Within hybrid DFT (HSE06), the (001) facet of HfTiO₄ (hafnium titanate) in I4₁/a (terminated by 2 O over HfTi, from the bulk band edges) is found to have an ionization potential (IP) of 8.68 eV. Within hybrid DFT (HSE06), a H interstitial defect in CsSi(P₂O₇)F in P2₁ is found to have a trap level E_t − E_v (+1/−1) of 4.01 eV and a trap depth E_c − E_t (+1/−1) of 3.26 eV. Within DFT (r2SCAN), a neutral O vacancy in columbite magnesium niobate (8d (0.1, 0.39, 0.07), O-rich chemical potentials) is found to have an unrelaxed defect formation energy of 6.26 eV and a total moment difference (final − initial) of 0.0 Bohr magnetons. Within DFT (r2SCAN), half-Heusler MnRhSb (110) (terminated by MnRhSb over MnRhSb) is found to have a mean of the two principal surface stresses (tension positive) of 0.7 N/m. Within hybrid DFT (HSE06), PbHgBr₄ in C2/m is found to have a calculated E_g (monolayer) of 2.90 eV. The (101) surface of scheelite-type BaWO4 in I41/a (ending in Ba over O, from the bulk band edges) was studied in hybrid DFT (HSE06), where its ionization potential (IP) equals 6.66 eV. Within DFT (r2SCAN), the (110) surface of BaCuN in C2/c (ending in BaCuN over Cu) is found to have a WF of 2.21 eV. Within r2SCAN+U, SrAg₂NiF₆ (001) in P2₁/c (terminated by 2 F over SrNi, from the bulk band edges) is found to have a conduction band minimum below the vacuum level of 3.31 eV. Within DFT (r2SCAN), diffusion of the Mg_Hf-V_Hf complex in polar orthorhombic hafnia (-6 charge state) (remark: The guest and the vacancy have formal charges of one sign, so they may repel, and be kept together only by the definition; this method missed its lab check) is found to have a migration energy along the [0 0 1] direction of 2.38 eV. A neutral Cd vacancy in Cd₇ZnTe₈ in F4̄3m (Wyckoff 4a, (x, y, z) = (0, 0, 0), Cd-rich chemical potentials) was studied in r2SCAN+rVV10, where its formation enthalpy equals 2.67 eV. Within DFT (r2SCAN), the (100) facet of HoB₁₂ (holmium dodecaboride) in Fm3̄m (terminated by HoB₄ over 4 B) is found to have a WF of 3.61 eV. In the lab, HoB12 (phase not stated) shows a work function of 4.43 eV (compact sample, effective value at 1900 K, thermionic emission). Within hybrid DFT (HSE06), an O vacancy in TaVO₅ in P2₁/c (4e site (0.01, 0.52, 0.26)) (remark: further charges may be stable) is found to have a trap level E_t − E_v (+2/+1) of 2.98 eV and a trap depth E_c − E_t (+2/+1) of 0.62 eV. Zr₂CO (101̄1) in R3̄m (terminated by half a layer of O over Zr) was studied in DFT (r2SCAN), where its surface energy per unit area equals 2.05 J m⁻². Rb₂HgSnTe₄ (110) in I4̄2m (terminated by half a layer of Rb over Te) was studied in r2SCAN+rVV10, where its Δz of surface Rb (positive away from the slab center) equals -0.28 Å. Within DFT (r2SCAN), the (100) facet of Ba₃SiO₅ (tribarium silicate) in I4/mcm (terminated by Ba over 2 O) is found to have a Δz of surface Ba (positive away from the slab center) of -0.17 Å. Within DFT (r2SCAN), the (100) surface of Zn2SiO5 in Imm2 (ending in 2 Zn over 2 O) is found to have a surface energy per unit area of 1.00 J m⁻². The (001) surface of Sr2ScO3F in P4/nmm (ending in F over Sr, from the bulk band edges) was studied in DFT (r2SCAN), where its ionization potential (IP) equals 4.19 eV. N substituting for O in CaTa₂O(P₄O₁₃)(P₂O₇) in C2/m (crystallographic position 8j, x/a = 0.09, y/b = 0.38, z/c = 0.97) was studied in hybrid DFT (HSE06), where its trap level E_t − E_v (+1/0) equals 0.91 eV, its trap depth E_c − E_t (+1/0) equals 3.90 eV, its trap level E_t − E_v (0/−1) equals 1.70 eV and its trap depth E_c − E_t (0/−1) equals 3.12 eV. Within r2SCAN+U, B1 manganese(II) oxide (100) (terminated by MnO over MnO) is found to have a local magnetic moment of the topmost Mn atoms of 4.22 Bohr magnetons. Al on Si's site in RbAlSiO4 in Pna21 was studied in r2SCAN with HSE06 band edges (remark: further charges may be stable), where its ZPL (e⁻ capture at q = 0) equals 3.87 eV, its Franck–Condon relaxation energy on electron trapping by the 0 charge state equals 1.46 eV, its mean energy of the phonons coupled to electron capture by a center of charge 0 equals 70 meV, its Huang–Rhys factor (lower bound) for electron capture in the 0 charge state equals 21.1, its configuration-coordinate crossing-point barrier for electron capture by the 0 charge state equals 0.99 eV and its emission peak energy for radiative electron capture in charge state 0 equals 2.40 eV. Within DD-RSH-CAM, a H interstitial defect in Ag₂HfF₆ in P6̄2m is found to have a trap level E_t − E_v (+1/−1) of 5.45 eV and a trap depth E_c − E_t (+1/−1) of 1.80 eV. Na on Ca's site in CaF2 in Pnma was studied in hybrid DFT (HSE06) (remark: further charges may be stable), where its trap level E_t − E_v (0/−1) equals 1.17 eV and its trap depth E_c − E_t (0/−1) equals 8.85 eV. Within DFT (r2SCAN), VW₃ (111) in Fm3̄m (terminated by W over W and W and, on the other side, terminated by V over W) is found to have a mean specific surface energy of 3.77 J m⁻² and a mean tensile surface stress τ (in-plane average) of 0.7 N/m. A defect pair of N on the O site and N on the O site in sinoite (disilicon dinitride oxide) was studied in DFT (r2SCAN), where its metastable trap level E_t − E_v (0/−1) equals 1.71 eV and its metastable trap level E_t − E_v (−1/−2) equals 2.08 eV.